Calculated properties

Within r²SCAN, Sc2Pd8Au [C2/m, monoclinic] is found to have an occupation n_3d per Sc atom of 1.6, an occupied Sc 3d band center relative to the Fermi level of -2.84 eV, an occupation n_4d per Pd atom of 9.4, an occupied Pd 4d band center relative to the Fermi level of -2.76 eV, an occupation n_5d per Au atom of 9.7 and an occupied Au 5d band center relative to the Fermi level of -4.24 eV.

aubertite (CuAl(SO4)2Cl·14H2O) was studied in r2SCAN+U+rVV10, where its occupation n_3p per S atom equals 1.2, its band center ε_3p − E_VBM of occupied S states equals -5.87 eV, its occupation n_3p per Cl atom equals 5.6, its band center ε_3p − E_VBM of occupied Cl states equals -0.51 eV, its occupation n_2p per O atom equals 5.0 and its band center ε_2p − E_VBM of occupied O states equals -3.63 eV.

Within r²SCAN, RbKPbO3 [C2/c, monoclinic] is found to have an occupation n_6p per Pb atom of 1.0, a band center ε_6p − E_VBM of occupied Pb states of -2.42 eV, an occupation n_2p per O atom of 5.0 and a band center ε_2p − E_VBM of occupied O states of -1.09 eV.

Within r2SCAN+rVV10, Cs2CuCrSe4 [Fddd, orthorhombic] is found to have an occupation n_4p per Se atom of 4.7 and an occupied Se 4p band center relative to the Fermi level of -2.48 eV.

Ba3MgRuIrO9 [P-3m1, trigonal] was studied in r²SCAN, where its occupation n_2p per O atom equals 5.0 and its band center ε_2p − E_VBM of occupied O states equals -3.67 eV.

Within r2SCAN+U, Ca2LaFe3O8 [Pmc21] is found to have an occupation n_5d per La atom of 1.2, a band center ε_5d − E_VBM of occupied La states of -3.04 eV, an occupation n_4f per La atom of 0.2, a band center ε_4f − E_VBM of occupied La states of -2.18 eV, an occupation n_3d per Fe atom of 5.7 and a band center ε_3d − E_VBM of occupied Fe states of -5.60 eV.

Ba2Au6ZnAl [R-3m, rhombohedral] was studied in r²SCAN, where its occupation n_3p per Al atom equals 2.8 and its occupied Al 3p band center relative to the Fermi level equals -3.47 eV.

Within r²SCAN, ScMn6Ge6 [Immm, orthorhombic] is found to have an occupation n_4p per Ge atom of 3.0 and an occupied Ge 4p band center relative to the Fermi level of -3.69 eV.

NiSnSe [Pca21, orthorhombic] was studied in r²SCAN, where its occupation n_4p per Se atom equals 4.5 and its occupied Se 4p band center relative to the Fermi level equals -3.65 eV.

Within r2SCAN+rVV10, C8H17ClF2N3O2P [P-1, triclinic] is found to have an occupation n_2p per O atom of 4.8, a band center ε_2p − E_VBM of occupied O states of -2.68 eV, an occupation n_2p per N atom of 4.1, a band center ε_2p − E_VBM of occupied N states of -4.41 eV, an occupation n_3p per Cl atom of 5.0 and a band center ε_3p − E_VBM of occupied Cl states of -2.80 eV.

Within r²SCAN, HfZrRhIr [F-43m, cubic] is found to have an occupation n_5d per Hf atom of 2.9, an occupied Hf 5d band center relative to the Fermi level of -3.46 eV, an occupation n_4d per Zr atom of 2.9, an occupied Zr 4d band center relative to the Fermi level of -3.40 eV, an occupation n_4d per Rh atom of 8.4 and an occupied Rh 4d band center relative to the Fermi level of -3.20 eV.

Li2AgScF6 [R3, rhombohedral] was studied in r²SCAN, where its occupation n_4d per Ag atom equals 10, its band center ε_4d − E_VBM of occupied Ag states equals -0.52 eV, its occupation n_3d per Sc atom equals 1.0, its band center ε_3d − E_VBM of occupied Sc states equals -4.59 eV, its occupation n_2p per F atom equals 5.7 and its band center ε_2p − E_VBM of occupied F states equals -3.87 eV.

Within r²SCAN, LaTaNbIr2 [I-4m2, tetragonal] is found to have an occupation n_5d per La atom of 2.2, an occupied La 5d band center relative to the Fermi level of -2.39 eV, an occupation n_4f per La atom of 0.2, an occupied La 4f band center relative to the Fermi level of -2.07 eV, an occupation n_5d per Ta atom of 3.9 and an occupied Ta 5d band center relative to the Fermi level of -2.99 eV.

Within r2SCAN+U, CuAs2O6 [C2/m, monoclinic] is found to have an occupation n_3d per Cu atom of 9.1, a band center ε_3d − E_VBM of occupied Cu states of -3.29 eV, an occupation n_4s per As atom of 0.7, a band center ε_4s − E_VBM of occupied As states of -9.74 eV, an occupation n_4p per As atom of 1.2 and a band center ε_4p − E_VBM of occupied As states of -5.61 eV.

Within r²SCAN, La5PdGa2 [Pbam] is found to have an occupation n_4s per Ga atom of 1.2, an occupied Ga 4s band center relative to the Fermi level of -5.65 eV, an occupation n_4p per Ga atom of 2.2 and an occupied Ga 4p band center relative to the Fermi level of -1.06 eV.

Within r2SCAN+rVV10, C4H7O3N [Pc, monoclinic] is found to have an occupation n_2p per C atom of 2.5, a band center ε_2p − E_VBM of occupied C states of -4.65 eV, an occupation n_1s per H atom of 0.6, a band center ε_1s − E_VBM of occupied H states of -5.37 eV, an occupation n_2p per O atom of 4.7 and a band center ε_2p − E_VBM of occupied O states of -3.01 eV.